Simulation summary

amorphous SiO₂ with 4.1 OH per 100 Å² of surface, bis(cyclopentadienyl)nickel adsorbed, in-plane cell area 1.45 nm², pressure of the gas 10 Pa by transition-state theory on HSE06-D3(BJ)//r²SCAN+rVV10 (remark: not checked against measurements; one patch of a glass that a learned potential made; the slab has a lower form) → log10 of the equilibrium fractional coverage by the intact molecule at 250 °C, ignoring reactions -4.2